First-principles data

| Crystal | Space group | Functional | Remark | Mixing energy relative to InHF2 and InHCl2 in the P4/mmm structure [meV atom⁻¹] |
|---|---|---|---|---|
| orthorhombic InHClF | Pmmm | PBE+D3(BJ) | doubtful: it includes the strain energy of another functional's geometry | 0.808 |